Computed values

compound	symmetry	case	functional	remark	density of states N(E) averaged over approximately EF ± 0.2 eV [states/eV per atom]
tetragonal Ni5PTe2	I4/mmm	lattice fixed to that of Ni5AsTe2	hybrid DFT (HSE06)	-	0.412
hexagonal MoCoSi	P-62m	-	SCAN	doubtful: the average over energy may be far from the value at the Fermi level itself, and can even change the other way	0.835